Computed values

| Compound | System | Functional | Remark | Thermochemical threshold E_th(0 K) [eV] |
|---|---|---|---|---|
| gas-phase dissociative electron attachment e⁻ + MeOH → CH3 + OH⁻ | parent molecule: methanol | PBE0-D3(BJ)//ωB97X-D3(BJ) | not checked against measurements | 2.23 |
| gas-phase ion-pair formation e⁻ + SiCl2(NMe3) → SiCl(NMe3)⁺ + Cl⁻ + e⁻ | - | CCSD(T)//ωB97X-D3(BJ) | not checked against measurements | 6.70 |
| the gas-phase dissociative electron attachment e⁻ + SiH3(iBu) → SiH2(iBu) + H⁻ | - | r²SCAN-D4//ωB97X-D3(BJ) | not checked against measurements | 3.04 |
| gas-phase dissociative electron attachment e⁻ + HNMe2 → NHMe + CH3⁻ | parent molecule: dimethylamine | PBE0-D3(BJ)//ωB97X-D3(BJ) | not checked against measurements | 3.40 |
| gas-phase DEA channel BCl3(py) + e⁻ → BCl3⁻ + py | py: pyridine | B2GP-PLYP-D3(BJ)//ωB97X-D3(BJ) | not checked against measurements | 0.68 |
| H⁻ formation from CH2FCH=CH2 by gas-phase DEA with CH2FCHCH as the neutral co-product | parent molecule: 3-fluoropropene | r²SCAN-D4//ωB97X-D3(BJ) | not checked against measurements | 3.86 |
| gas-phase ion-pair formation e⁻ + PCl2(SMe) → PCl2⁺ + SMe⁻ + e⁻ | - | ωB97M-V//ωB97X-D3(BJ) | not checked against measurements | 9.38 |
| the gas-phase dissociative ionization e⁻ + TaCl2 → TaCl⁺ + Cl + 2 e⁻ | - | ωB97M-V//ωB97X-D3(BJ) | not checked against measurements; a ground state's spin is unsure | 12.53 |
| gas-phase ion-pair formation e⁻ + MgEt(NH2) → MgEt⁺ + NH2⁻ + e⁻ | - | B2GP-PLYP-D3(BJ)//ωB97X-D3(BJ) | not checked against measurements | 9.28 |
| dissociative electron attachment to gas-phase IrCl producing Ir⁻ and Cl | - | PBE0-D3(BJ)//ωB97X-D3(BJ) | not checked against measurements; includes a large, rough spin-orbit shift | 2.08 |
| the gas-phase dissociative electron attachment e⁻ + HfCpH2 → HfCpH⁻ + H | - | ωB97M-V//ωB97X-D3(BJ) | not checked against measurements | 2.80 |
| reaction C2F6(g) + e⁻ → CF3⁺(g) + CF3(g) + 2e⁻ | parent molecule: hexafluoroethane | B2GP-PLYP-D3(BJ)//ωB97X-D3(BJ) | this method's mean absolute error is over its lab check's limit | 13.06 |